Computed values

Crystal; System; Functional; Remark; Mean Cl-Zn ICOHP for added Cl bonded to 1 Zn [eV]; Average Cl–Zn ICOBI of added Cl atoms coordinated to 1 Zn
hydroxylated wz-ZnO(0001) with a bridging OH density of 5.6 nm⁻², after HCl adsorption to 5.5 nm⁻²; 1.08 nm² cell; r²SCAN+rVV10; "a rebuilt layer, which a real surface needn't reach; from a provisional projection; the polar slab has an unscreened field"; -2.19; 0.32